First-principles data

DFT (PBEsol) run on tetragonal (P42/nmc) Hf0.5Zr0.5O2 with Sr on 9.38% of the cation sites and compensating vacancies on 4.69% of the O sites, stress-free, one quasi-random Zr15Hf14Sr3O61 cell (remark: not checked against measurements; the tetragonal cell is distorted, and is tetragonal only on average; the cell is held, and may deform if free; nearer to cubic than to tetragonal) finished: one third of the trace of the optical dielectric tensor = 5.19
DFT-LDA run on tetragonal (P42/nmc) Hf0.5Zr0.5O2 with La on 3.12% of the cation sites and Ta on 3.12% of the cation sites, stress-free, one quasi-random Hf15Zr15LaTaO64 cell (remark: not checked against measurements) finished: one third of the trace of the optical dielectric tensor = 5.42